Calculated properties

With r²SCAN, we obtain for PbSiGe2 [Pmm2] a D(E) averaged from about 0.4 eV below to about 0.4 eV above E_F of 0.071 states/eV per atom.
With AM05, we obtain for AlGaP2 [P-4m2, no. 115] a highest Gamma-point phonon wavenumber of the calculated cell of 440.6 1/cm and a mixing energy relative to AlP and GaP in the F-43m structure of 3.748 meV/atom.
With GGA-PBEsol, we obtain for the neutral cobalt vacancy in CoNiSi4 [P4/mmm, no. 123] (24-atom cell, μ_i = μ_i(pure element)) a defect formation energy of 3.21 eV.
With PET-OMAD-S (machine-learned potential), we obtain for the (10-10) surface plane of HfNbAlC [P-3m1, no. 164] (11.1 Å thick layer) a surface energy γ of 2.57 J/m².
With GGA-PBEsol, we obtain for the (001) surface of Ti [Fm-3m] (14.2 Å film) a D(E) averaged from about 0.2 eV below to about 0.2 eV above E_F of 1.920 states/eV per atom.
With r²SCAN, we obtain for neutral lithium at an interstitial site in alpha-cristobalite SiO2 (O-rich limit, 24-atom supercell) a defect formation energy of 1.64 eV.
With HSE03, we obtain for Pb4S3Se [R-3m, no. 166] a computed band gap E_g of 0.60 eV.
With SevenNet-l3i5 (machine-learned potential), we obtain for NdYTa2O8 [P2] a shear modulus (VRH average) of 63.08 GPa, a VRH Young's modulus of 163.2 GPa, a highest Gamma-point phonon wavenumber of the calculated cell of 781.3 1/cm and a mixing energy relative to NdTaO4 and YTaO4 in the P2/c structure of 4.386 meV/atom.